According to SCAN, SrRuO3 (space group #127) has a net moment of 0.4 μB per atom. In the lab, SrRuO3 (Pnma) shows a saturation moment per atom of 0.32 μB. At the DFT (PBEsol) level, K2AgCoF6 (space group #225) shows a net moment of 0.3 μB per atom. At the DFT (PBE) level, Pd4Co2Si3 (space group #38) (spins ferromagnetic) shows a net moment of 0.1 μB per atom. At the PBEsol+U level, rhombohedral FeF3 (space group R-3c) (+2.25% shear strain between [11-20] and [1-100]) shows a net moment of 0.0 μB per atom. According to revTPSS, CoHgPb4 (space group I422) has a net moment of 0.2 μB per atom. At the PBE+U level, Cs2Mn4Zn2O7 (space group P42/mnm) shows a net moment of 0.0 μB per atom. At the DFT (LDA) level, Co3Pd3Sn2 (space group R3m) shows a net moment of 0.4 μB per atom. At the rev-vdW-DF2 level, CrSeTe (space group #156) (+1.5% shear strain between [0001] and [11-20]) shows a net moment of 0.8 μB per atom.